{"formula": "claudetite (As2O3)", "xc": "rev-vdW-DF2", "formation energy [eV per atom]": -1.3, "experiment": "formation enthalpy = -654.8 kJ/mol (claudetite (monoclinic))"}
{"formula": "Pt3Li2B", "sg": "No. 212", "xc": "r2SCAN+D4", "formation energy [eV per atom]": -0.6}
{"formula": "Ni3MgC", "sg": "No. 221", "xc": "rev-vdW-DF2", "formation energy [eV per atom]": -0.2}
{"formula": "half-Heusler SnPtHf", "xc": "revPBE", "formation energy [eV per atom]": -0.9}
{"formula": "cubic VN", "xc": "LDA", "formation energy [eV per atom]": -1.4, "experiment": "formation enthalpy = -217.2 kJ/mol (298 K)"}
{"formula": "Cs2CuCl4", "sg": "Pnma", "xc": "r²SCAN", "formation energy [eV per atom]": -1.7}
{"formula": "HgCdSBr", "sg": "Cmmm", "xc": "PBE0", "formation energy [eV per atom]": -0.3}
{"formula": "NaH3Se2O6", "sg": "P21/c", "xc": "r2SCAN+D3", "formation energy [eV per atom]": -1.1, "experiment": "formation enthalpy = -1316.6 kJ/mol (single crystal, 298.15 K, solution/reaction calorimetry)"}